Simulation summary

Formula & System & Method & Remark & Result \\
\hline
O loss from CH$_3$C(O)$_2$CHC(CH$_3$)O* to give acac* + O* on Mo(110) & acac: acetylacetonate & optB88-vdW//rev-vdW-DF2 & the same calculation in rev-vdW-DF2 missed its lab check & barrier height from the adsorbed reactant to the transition state 0.02 eV \\
CH$_2$OH* dissociation into CH$_2$* and OH* on Cu(111) & - & r²SCAN+rVV10//rev-vdW-DF2 & the same calculation in rev-vdW-DF2 missed its lab check & barrier height from the adsorbed reactant to the transition state 0.95 eV \\
the reaction AlH3F* → AlH2F* + H* on Al-terminated Al3Ti(110) & - & optB88-vdW//rev-vdW-DF2 & the same calculation in rev-vdW-DF2 missed its lab check & barrier height from the adsorbed reactant to the transition state 0.04 eV \\
reaction Mo((CH3)3CN)2(N(CH3)2)2* → Mo((CH3)3CN)2(N(CH3)2)* + N(CH3)2* on Si-terminated tetragonal MoSi2(112) precovered with 15.7 Si per nm² & lateral cell area: 1.65 nm² & optB88-vdW//rev-vdW-DF2 & the same calculation in rev-vdW-DF2 missed its lab check on clean surfaces' barriers; the surface itself rearranges; the layer rearranges into a lower form than its reference; the search may have missed a lower arrangement of the layer; the layer is metastable & barrier height from the adsorbed reactant to the transition state 0.23 eV; E$_{TS}$ relative to the gas-phase reactant -3.15 eV \\